Hf4MnZn3 (P4/mmm) by r²SCAN -> real part of the dielectric function at 633 nm 8.6, ε_2 at 633 nm 27
BaAg3Ga2 (#191) by r²SCAN -> real part of the dielectric function at 633 nm -15, ε_2 at 633 nm 17